Simulation summary

Within DD-PBE0 on HSE06 geometries, N on O's site next to a vacancy of Zn in wurtzite ZnO (P63mc) (charge +1, spin 1, about C1 symmetry, nucleus: Zn with 3 O at 1.93 to 1.96 Å and 1 N at 2.19 Å, 2.19 Å from the atom with the most spin) (remark: the isotropic part lacks core polarization) is found to have an a_iso(⁶⁷Zn) of 16.3 MHz and a ⁶⁷Zn dipolar hyperfine coupling T (A∥ = a_iso + 2T) of 2.49 MHz.